First-principles data

compound & system & method & remark & log10 of the backward rate constant in s⁻¹ (300 °C, per site at unit coverages) \\
\hline
surface step BH$_{3}$* + F* → BH$_{2}$* + HF* on an Mo(110) slab carrying 7.1 preadsorbed F atoms per nm² & 1.12 nm² cell & harmonic transition-state theory on optB88-vdW//rev-vdW-DF2 & the same calculation in rev-vdW-DF2 missed its lab check on clean surfaces' barriers; the layer rearranges into a higher form than its reference, and a lower one may exist; an adsorbed state may be short-lived & 10.8 \\